According to HSE06 ΔSCF on r²SCAN+rVV10 geometries, a surface Hf atom (bonded to 6 O, and to Co of the adsorbate; 1.1 Å below the adsorbate-free surface's top heavy atom) beside intact adsorbed CoCp(CO)2 on bare monoclinic-phase HfO₂ (1̄11) substrate (0.76 nm⁻² coverage) (remark: its lab check passed, but had no case like this; its calibration, in a metal, may not carry over; less sure, as electrons probably drifted into a level that the hole pulls down; less sure for a transition metal in a compound) has a Hf 4f7/2 core-level binding energy (CLBE, from the surface's pre-adsorption vacuum level, aligned to one measured peak) of 21.58 eV.